When orthorhombic Fe₅Ni (Cmmm) (uniaxially strained by +1% along [100], zero transverse strain) is calculated with PBEsol, the nearest-neighbor distance averaged over all atoms is 2.418 angstrom, the shortest Ni–neighbor distance in the first coordination shell is 2.414 angstrom and the maximum distance from Ni to its first-shell neighbors is 2.421 angstrom.
When rhombohedral ordered In₀.₈Al₀.₂P (R3m) (lattice parameters set to In₄AlAs₅ values) is calculated with PBE, the nearest-neighbor distance averaged over all atoms is 2.608 angstrom and the average nearest-neighbor distance at the 4-coordinate P site is 2.641 angstrom.
When tetragonal Fe (I4/mmm) (+2.25% [100]/[001] shear strain) is calculated with PBE, the nearest-neighbor distance averaged over all atoms is 2.419 angstrom, the shortest Fe–neighbor distance in the first coordination shell is 2.419 angstrom and the maximum distance from Fe to its first-shell neighbors is 2.532 angstrom.
When monoclinic MnI₂ (C2/m) (uniaxially strained by +3.6% along [010], zero transverse strain) is calculated with rev-vdW-DF2, the nearest-neighbor distance averaged over all atoms is 2.883 angstrom, the shortest Mn–neighbor distance in the first coordination shell is 2.883 angstrom and the maximum distance from Mn to its first-shell neighbors is 2.916 angstrom.
When triclinic ordered Sn₀.₇₅Ge₀.₇₅Si₁.₅N₄ (P1) (under biaxial strain of -2.25% in the (010) plane, other dimensions fixed) is calculated with r²SCAN, the nearest-neighbor distance averaged over all atoms is 1.745 angstrom, the shortest Ge–neighbor distance in the first coordination shell is 1.784 angstrom and the maximum distance from Ge to its first-shell neighbors is 1.903 angstrom.
We ran r²SCAN on Pb5S4Se (C2/m) (+3% biaxial strain in the (001) plane, other dimensions held) and found that its nearest-neighbor distance averaged over all atoms is 3.006 angstrom, its shortest S–neighbor distance in the first coordination shell is 2.986 angstrom and its maximum distance from S to its first-shell neighbors is 3.106 angstrom.
We ran r²SCAN on monoclinic ordered Zr₀.₂₅Ti₀.₇₅Si₀.₅Ge₀.₅ (Pm) (under biaxial strain of -1.5% in the (001) plane, other dimensions fixed) and found that its nearest-neighbor distance averaged over all atoms is 2.508 angstrom, its shortest Ge–neighbor distance in the first coordination shell is 2.433 angstrom and its maximum distance from Ge to its first-shell neighbors is 2.845 angstrom.
When trigonal In₂AlN₃ (P3m1) (under biaxial strain of +2% in the (101̄0) plane, other dimensions fixed) is calculated with PBEsol, the nearest-neighbor distance averaged over all atoms is 2.050 angstrom, the shortest N–neighbor distance in the first coordination shell is 1.898 angstrom and the maximum distance from N to its first-shell neighbors is 2.229 angstrom.
When a two-dimensional (2D) nanosheet of NiO (lattice parameters set to SnO values) is calculated with PBEsol (remark: doubtful), the nearest-neighbor distance averaged over all atoms is 1.905 angstrom, the height difference Δz between the highest and lowest atoms is 0.462 angstrom and the average nearest-neighbor distance at the 4-coordinate Ni site is 1.905 angstrom.
When tetragonal PdPt (P4/mmm) (lattice parameters set to PdNi values) is calculated with PBEsol, the nearest-neighbor distance averaged over all atoms is 2.590 angstrom and the average nearest-neighbor distance at the 12-coordinate Pt site is 2.613 angstrom.
We ran PBEsol on tetragonal Ti₂W₂VN₅ (I4mm) (lattice parameters set to Ti₂Nb₂VN₅ values) and found that its nearest-neighbor distance averaged over all atoms is 2.089 angstrom and its average nearest-neighbor distance at the 6-coordinate W site is 2.147 angstrom.
When Al3ScN4 (P-43m) (+1.6% uniaxial strain along [110], other dimensions held) is calculated with PBE, the nearest-neighbor distance averaged over all atoms is 1.954 angstrom, the shortest N–neighbor distance in the first coordination shell is 1.936 angstrom and the maximum distance from N to its first-shell neighbors is 2.076 angstrom.
When a sheet of InGaSSe (+1% biaxial strain in its plane) is calculated with r²SCAN, the nearest-neighbor distance averaged over all atoms is 2.512 angstrom, the height difference Δz between the highest and lowest atoms is 4.958 angstrom, the shortest Ga–neighbor distance in the first coordination shell is 2.419 angstrom and the maximum distance from Ga to its first-shell neighbors is 2.624 angstrom.
When orthorhombic TaWN₂ (Amm2) (lattice parameters set to TaNbN₂ values) is calculated with PBEsol, the nearest-neighbor distance averaged over all atoms is 2.210 angstrom and the average nearest-neighbor distance at the 6-coordinate W site is 2.212 angstrom.
When tetragonal Pt₅HgP (P4/mmm) (under biaxial strain of +3.6% in the (001) plane, other dimensions fixed) is calculated with PBE, the nearest-neighbor distance averaged over all atoms is 2.619 angstrom, the shortest Pt–neighbor distance in the first coordination shell is 2.503 angstrom and the maximum distance from Pt to its first-shell neighbors is 3.007 angstrom.
We ran PBE on a two-dimensional (2D) nanosheet of ZrSnS₂Se₂ (strained -0.5% along both in-plane axes) and found that its nearest-neighbor distance averaged over all atoms is 2.628 angstrom, its height difference Δz between the highest and lowest atoms is 3.248 angstrom, its shortest Zr–neighbor distance in the first coordination shell is 2.569 angstrom and its maximum distance from Zr to its first-shell neighbors is 2.771 angstrom.